DFT results

Within SevenNet-l3i5 (machine-learned potential), Pb2SnTiO6 (Fm-3m) is found to have a mean atomic volume of 13.3 Å³ per atom.